[r²SCAN+rVV10 with HSE06 band edges] Au(111) [Fm-3m]/Nd2O3(0001) [P-3m1] contact (remark: this method failed a lab check: a barrier's change between two metals on one substrate; 4f levels left out): n-type Schottky barrier height = 2.84 eV, p-type Schottky barrier height = 2.43 eV
[r2SCAN] zinc-blende MgS: r2SCAN work of adhesion to Mg(0001) = 0.42 J/m2, interface energy γ_int with the (0001) face of magnesium from r²SCAN = 0.86 J/m2, wetting ratio W_ad/2γ with Mg(0001) (r²SCAN) = 0.345
[r²SCAN+rVV10] P63/mmc WB2(0001) on Fm-3m Au(111): work of separation per unit area = 4.33 J/m2, smallest cross-interface atomic separation = 2.82 angstrom, contact potential difference Φ(film) − Φ(substrate) = -0.296 eV
[r²SCAN+rVV10 with HSE06 band edges] C2/m CuNbO3(110) on Fm-3m PbSe(110): VBO (film − the substrate) = -1.19 eV, CBO (film − the substrate) = 0.739 eV